Calculations on the ligand transfer F* + GaCl3 → Cl* + GaFCl2, which hands Cl to a top Hf atom (originally bonded to 5 F and 3 O) on fluorinated m-HfO2(-111) with 18.3 F/nm² (1.31 nm^2 surface supercell) with ωB97M-V//r²SCAN+rVV10 (remark: not checked against measurements; the starting site has a lower form; the surface is metastable, as it has a lower form) yield an adsorption energy before reaction (negative if bound) of -1.04 eV.
With rev-vdW-DF2//r²SCAN+rVV10, we obtain for the reaction GeH4(g) → GeH3* + H* (dissociative adsorption) at the two atoms of one dimer (bare Ge and bare Ge) on clean Si(001)-(2×1) surface (periodic surface cell, 2.36 nm²) (remark: not checked against measurements) an adsorption energy before reaction (negative if bound) of -0.39 eV and a reaction energy (from the separated reactants to the product) of -1.46 eV.
Calculations on the etch step (*N)3Si(NH2) + H2O(g) → (*N)3Si(OH) + NH3(g) (H2O replacing NH2) on β-Si3N4(10-10) with 4.5 NH2 and 4.5 NH per nm² (1.32 nm² cell) with HSE06-D3(BJ)//r²SCAN+rVV10 with a ωB97M-V cluster correction (remark: not checked against measurements) yield an adsorption energy before reaction (negative if bound) of -0.57 eV, a reaction energy (from the separated reactants to the separated products) of -0.62 eV, a reaction energy (from the separated reactants to the adsorbed products, before desorption) of -1.03 eV and a desorption energy of the gaseous product of 0.41 eV.
With RPBE//r²SCAN+rVV10, we obtain for the etch step (*O)2SiF2 + CH3F(g) → (*O)SiF3 + *OCH3 (CH3F breaking the Si-O back bond; once the site has reacted with 1 HF) on hydroxylated α-cristobalite SiO2(101) (4.9 OH/nm², single silanols) (supercell cross-section 1.63 nm²) (remark: not checked against measurements) an adsorption energy before reaction (negative if bound) of -0.05 eV and a reaction energy (from the separated reactants to the product) of 0.40 eV.